Calculated properties

According to PBE+D3(BJ), BiSbSTe2 (space group R3m) (+1.2% biaxial strain in the (0001) plane) has a directional harmonic mean hole mass ⟨1/mh*⟩⁻¹ of 0.150 mₑ, an elastic strain energy of 1.962 meV/atom and an avg. in-plane stress (+ = tension) of 0.880 GPa.
At the DFT (PBE) level, AuLi7O4 (space group R-3m, No. 166) shows a directional harmonic mean hole mass ⟨1/mh*⟩⁻¹ of 2.232 mₑ.
According to DFT (PBE), NaLiH2 (space group P4/mmm) has a directional harmonic mean hole mass ⟨1/mh*⟩⁻¹ of 0.690 mₑ.
At the DFT (PBE) level, Cu2InGaO4 (space group P-3m1, No. 164) (uniaxial strain ε = +2% along [0001]) (remark: doubtful: the gap is so narrow that the bands may be inverted) shows a directional harmonic mean hole mass ⟨1/mh*⟩⁻¹ of 2.340 mₑ.